{"compound": "ordered Hf0.5Zr0.5O2", "space_group": "Pc, no. 7", "system": "substitutional Y impurity at the Zr site complexed with a substitutional C impurity at the O site, polar orthorhombic phase, Hf and Zr in alternate (001) planes, charge +2, spin 1/2, on the O site with 2 Hf and 2 Zr at a mean 2.19 Å, about C1 symmetry, nucleus: Zr with 6 O at 2.06 to 2.19 Å and 1 C at 2.34 Å, 2.34 Å from the atom with the most spin", "method": "r²SCAN on HSE06 geometries", "quadrupole interaction constant eQV_zz/h for zirconium-91 [MHz]": 26.5, "N↑ − N↓ in the atom's Voronoi cell [electrons]": 0.069}
{"compound": "monoclinic ZrO2", "system": "substitutional Ni impurity at the Zr site, charge +2, spin 1, about C1 symmetry, nucleus: Zr with 7 O at 2.03 to 2.38 Å, 2.38 Å from the atom with the most spin", "method": "HSE06 hybrid DFT", "remark": "not checked against measurements; a lower, rearranged state exists", "quadrupole interaction constant eQV_zz/h for zirconium-91 [MHz]": -49.9, "electric field gradient asymmetry parameter": 0.20}